r2SCAN predicts that a Ga atom (neighbours O at 1.81, 1.85, 1.87 and 1.88 Å; nearest metal Ga at 2.81 Å; 2.11 Å from the defect) at an O vacancy (charge +2; the missing O was bonded to 3 Ga; nearest metals Ga at 2.1 Å, Ga at 2.2 Å, Ga at 3.0 Å, Ga at 3.1 Å and Ga at 3.3 Å) in amorphous Ga2O3 (remark: such values missed their lab check; a learned potential made the glass) has a quadrupole coupling C_Q of ⁷¹Ga of -17.1 MHz and a field-gradient asymmetry η of 0.82.

r2SCAN gives a Ga atom (bonded to 4 O at 1.83 to 1.93 Å) in amorphous Ga-Zn mixed oxide with a molar Ga-to-Zn ratio of 2:1 (melt-quench model no. 7, without defects) (remark: such values missed their lab check; a learned potential made the glass; the sign means little, as η is near 1) a quadrupole coupling C_Q of ⁷¹Ga of 18.8 MHz and a field-gradient asymmetry η of 0.93.

r2SCAN gives a Ga atom (neighbours O at 1.82, 1.82 and 1.91 Å; H at 1.56 Å; nearest metal In at 3.01 Å; 1.56 Å from the defect) at an O vacancy holding one H (charge +1; as H on metal; the missing O was bonded to 2 In, 1 Ga and 1 Zn; nearest metals Ga at 1.7 Å, In at 2.2 Å, In at 2.3 Å, Zn at 2.7 Å and Ga at 3.2 Å) in amorphous In-Ga-Zn-O (In:Ga:Zn = 3:1:1) (remark: such values missed their lab check; a learned potential made the glass; includes a lasting rearrangement of the glass) a quadrupole coupling C_Q of ⁷¹Ga of 23.6 MHz and a field-gradient asymmetry η of 0.48.

LAK on r2SCAN geometries gives a Ga atom (bonded to 5 O; 3.98 Å from the defect) at an O vacancy (charge 0; the missing O was bonded to 2 In and 1 Ga; nearest metals Ga at 1.6 Å, In at 1.8 Å, In at 2.5 Å, In at 3.3 Å and In at 3.5 Å) in amorphous In-Ga-Zn-O (In:Ga:Zn = 4:1:1) (remark: such values missed their lab check; a learned potential made the glass) a quadrupole coupling C_Q of ⁷¹Ga of -12.3 MHz.

r2SCAN predicts that a Ga atom (bonded to 6 O at 1.94 to 2.08 Å) in amorphous In-Ga mixed oxide with a molar In-to-Ga ratio of 1:2 (melt-quench model no. 3, without defects) (remark: such values missed their lab check; a learned potential made the glass) has a quadrupole coupling C_Q of ⁷¹Ga of 8.7 MHz and a field-gradient asymmetry η of 0.17.

LAK on r2SCAN geometries gives a Ga atom (neighbours O at 1.93, 1.98, 2.00, 2.08 and 2.18 Å; H at 1.63 Å; nearest metal In at 3.12 Å; 1.63 Å from the defect) at interstitial H (charge -1; as H on metal; nearest metals Ga at 1.6 Å, Ga at 1.6 Å, Ga at 2.5 Å, Ga at 3.1 Å and Ga at 3.3 Å) in amorphous In-Ga-Zn oxide (In:Ga:Zn = 1:4:1) (remark: such values missed their lab check; a learned potential made the glass; usually not the lowest form at this charge; includes a lasting rearrangement of the glass) a quadrupole coupling C_Q of ⁷¹Ga of -17.9 MHz and a field-gradient asymmetry η of 0.62.

HSE06 on r2SCAN geometries gives a Ga atom (bonded to 4 O at 1.82 to 1.96 Å) in amorphous Ga-Zn mixed oxide with a molar Ga-to-Zn ratio of 5:1 (melt-quench model no. 4, without defects) (remark: such values missed their lab check; a learned potential made the glass) a quadrupole coupling C_Q of ⁷¹Ga of 26.2 MHz.

r2SCAN predicts that a Ga atom (bonded to 4 O at 1.82 to 1.89 Å) (the higher in coupling of 2 such) in amorphous In-Ga-Zn oxide (In:Ga:Zn = 3:2:1) (defect-free, quenched sample 7) (remark: such values missed their lab check; a learned potential made the glass) has a quadrupole coupling C_Q of ⁷¹Ga of 18.8 MHz and a field-gradient asymmetry η of 0.55.

LAK on r2SCAN geometries gives a Ga atom (bonded to 4 O; to 5 O without the defect; 2.29 Å from the defect) at an O vacancy holding one H (charge -1; as H on metal; the missing O was bonded to 2 Ga and 2 Zn; nearest metals Ga at 1.7 Å, Zn at 2.1 Å, Ga at 2.3 Å, Zn at 2.4 Å and Zn at 2.8 Å) in amorphous Ga-Zn mixed oxide with a molar Ga-to-Zn ratio of 1:1 (remark: such values missed their lab check; a learned potential made the glass; it may ionize in a larger cell; metals trap two of the electrons) a quadrupole coupling C_Q of ⁷¹Ga of -20.4 MHz.

r2SCAN gives a Ga atom (bonded to 4 O at 1.82 to 1.88 Å) in amorphous In-Ga-Zn-O (In:Ga:Zn = 1:2:1) (melt-quench model no. 6, without defects) (remark: such values missed their lab check; a learned potential made the glass) a quadrupole coupling C_Q of ⁷¹Ga of 14.1 MHz and a field-gradient asymmetry η of 0.83.

HSE06 on r2SCAN geometries gives a Ga atom (bonded to 4 O; to 5 O without the defect; 2.81 Å from the defect) at interstitial H (charge -1; as a hydroxyl; nearest metals Zn at 2.5 Å, Ga at 2.5 Å, Zn at 2.6 Å, Ga at 2.7 Å and Zn at 2.8 Å) in amorphous In-Ga-Zn-O (In:Ga:Zn = 1:1:2) (remark: such values missed their lab check; a learned potential made the glass; metals trap two of the electrons, and in HSE06 such forms are almost never as stable as charge +1; includes a lasting rearrangement of the glass) a quadrupole coupling C_Q of ⁷¹Ga of 20.7 MHz.

LAK on r2SCAN geometries gives a Ga atom (bonded to 4 O; 3.63 Å from the defect) at an O vacancy with one H 2.6 Å away (charge -1; as H on metal; the missing O was bonded to 1 In, 1 Ga and 2 Zn; the metals nearest to the vacant site are Ga at 1.6 Å, In at 1.7 Å, Zn at 2.2 Å, Zn at 2.3 Å and Zn at 3.6 Å) in amorphous In-Ga-Zn oxide (In:Ga:Zn = 2:1:1) (remark: such values missed their lab check; a learned potential made the glass; metals trap two of the electrons, and in HSE06 such forms are almost never as stable as charge +1) a quadrupole coupling C_Q of ⁷¹Ga of 12.4 MHz.

r2SCAN gives a Ga atom (bonded to 5 O; 3.70 Å from the defect) at an O vacancy holding two H (charge 0; as two H on metals; the missing O was bonded to 3 Ga; nearest metals Ga at 1.6 Å, Ga at 2.1 Å, Ga at 2.4 Å, In at 3.3 Å and Ga at 3.4 Å) in amorphous In-Ga mixed oxide with a molar In-to-Ga ratio of 1:1 (remark: such values missed their lab check; a learned potential made the glass; includes a lasting rearrangement of the glass) a quadrupole coupling C_Q of ⁷¹Ga of -26.8 MHz and a field-gradient asymmetry η of 0.79.

LAK on r2SCAN geometries gives a Ga atom (bonded to 5 O; 3.62 Å from the defect) at an O vacancy holding one H (charge -1; as H on metal; the missing O was bonded to 1 In, 2 Ga and 1 Zn; nearest metals In at 1.6 Å, Ga at 2.0 Å, Ga at 2.1 Å, Zn at 2.7 Å and Ga at 3.5 Å) in amorphous In-Ga-Zn oxide (In:Ga:Zn = 2:3:1) (remark: such values missed their lab check; a learned potential made the glass; it may ionize in a larger cell; metals trap two of the electrons, and in HSE06 such forms are almost never as stable as charge +1) a quadrupole coupling C_Q of ⁷¹Ga of 9.5 MHz.

r2SCAN predicts that a Ga atom (neighbours O at 1.87, 1.87 and 1.87 Å; H at 1.53 Å; nearest metal Zn at 3.02 Å; 1.53 Å from the defect) at an O vacancy with one H 4.6 Å away (charge +1; as H on metal; the missing O was bonded to 1 In and 3 Zn; the metals nearest to the vacant site are Zn at 1.9 Å, Zn at 2.3 Å, In at 2.6 Å, Zn at 2.9 Å and Ga at 3.2 Å) in non-crystalline InGaZnO4 formed by cooling at 270 kelvin per picosecond (remark: such values missed their lab check; a learned potential made the glass; includes a lasting rearrangement of the glass) has a quadrupole coupling C_Q of ⁷¹Ga of -29.2 MHz and a field-gradient asymmetry η of 0.16.

LAK on r2SCAN geometries predicts that a Ga atom (bonded to 4 O; 2.15 Å from the defect) at an O vacancy (charge +2; the missing O was bonded to 3 Ga; nearest metals Ga at 2.2 Å, Ga at 2.5 Å, Ga at 2.6 Å, Ga at 2.8 Å and Ga at 3.1 Å) in amorphous In-Ga oxide (In:Ga = 2:1) (remark: such values missed their lab check; a learned potential made the glass; the structure isn't a minimum in HSE06) has a quadrupole coupling C_Q of ⁷¹Ga of -15.1 MHz.

LAK on r2SCAN geometries predicts that a Ga atom (with a share of the trapped electrons; neighbours O at 1.92, 1.92 and 1.92 Å; H at 1.83 Å; nearest metal Ga at 2.45 Å; 1.28 Å from the defect) at an O vacancy holding one H (charge -1; as H on metal; the missing O was bonded to 1 In and 2 Ga; nearest metals Ga at 1.3 Å, Ga at 1.8 Å, In at 2.4 Å, Ga at 3.1 Å and Ga at 3.6 Å) in amorphous In-Ga mixed oxide with a molar In-to-Ga ratio of 1:5 (remark: such values missed their lab check; a learned potential made the glass; the structure isn't a minimum in HSE06; it may ionize in a larger cell; metals trap two of the electrons, and in HSE06 such forms are almost never as stable as charge +1; the sign means little, as η is near 1) has a quadrupole coupling C_Q of ⁷¹Ga of -14.7 MHz and a field-gradient asymmetry η of 0.92.

HSE06 on r2SCAN geometries gives a Ga atom (with a share of the trapped electrons; neighbours O at 1.86, 1.87 and 1.96 Å; nearest metal Zn at 2.46 Å; 1.39 Å from the defect) at an O vacancy (charge 0; the missing O was bonded to 1 Ga and 3 Zn; nearest metals Ga at 1.4 Å, Zn at 1.7 Å, Zn at 1.8 Å, Zn at 2.5 Å and Zn at 3.5 Å) in amorphous In-Ga-Zn-O (In:Ga:Zn = 1:3:6) (remark: such values missed their lab check; a learned potential made the glass) a quadrupole coupling C_Q of ⁷¹Ga of -19.1 MHz and a field-gradient asymmetry η of 0.67.

HSE06 on r2SCAN geometries predicts that a Ga atom (with a share of the trapped electrons; neighbours O at 1.86, 1.87 and 1.92 Å; nearest metal Zn at 2.62 Å; 1.54 Å from the defect) at an O vacancy (charge 0; the missing O was bonded to 2 Ga and 1 Zn; nearest metals Ga at 1.5 Å, Ga at 1.5 Å, Zn at 2.0 Å, Ga at 2.9 Å and Zn at 3.5 Å) in amorphous In-Ga-Zn oxide (In:Ga:Zn = 1:3:2) (remark: such values missed their lab check; a learned potential made the glass; the sign means little, as η is near 1) has a quadrupole coupling C_Q of ⁷¹Ga of 12.8 MHz and a field-gradient asymmetry η of 0.85.

r2SCAN gives a Ga atom (with a share of the trapped electrons; neighbours O at 1.86, 1.95 and 1.98 Å; nearest metal In at 2.62 Å; 1.84 Å from the defect) at an O vacancy holding one H (charge -1; as H on metal; the missing O was bonded to 3 In and 1 Ga; nearest metals Ga at 1.8 Å, In at 2.2 Å, In at 2.4 Å, In at 2.5 Å and Ga at 3.4 Å) in amorphous In-Ga-Zn oxide (In:Ga:Zn = 2:1:2) (remark: such values missed their lab check; a learned potential made the glass; it may ionize in a larger cell; metals trap two of the electrons, and in HSE06 such forms are almost never as stable as charge +1) a quadrupole coupling C_Q of ⁷¹Ga of -26.0 MHz and a field-gradient asymmetry η of 0.39.

r2SCAN predicts that a Ga atom (bonded to 4 O; 3.81 Å from the defect) at an O vacancy holding one H (charge -1; as H on metal; the missing O was bonded to 1 Ga and 3 Zn; nearest metals Zn at 1.8 Å, Zn at 1.9 Å, Ga at 2.3 Å, Zn at 2.4 Å and Zn at 3.3 Å) in amorphous Ga-Zn mixed oxide with a molar Ga-to-Zn ratio of 1:2 (remark: such values missed their lab check; a learned potential made the glass; metals trap two of the electrons, and in HSE06 such forms are almost never as stable as charge +1; includes a lasting rearrangement of the glass; the sign means little, as η is near 1) has a quadrupole coupling C_Q of ⁷¹Ga of -11.0 MHz and a field-gradient asymmetry η of 0.90.